hexagonal Os2B3 (space group P63/mmc), Ag_Os, 1 in 16
functional: optB88-vdW
density of states within about 0.4 eV of the Fermi energy: 0.197 states/eV per atom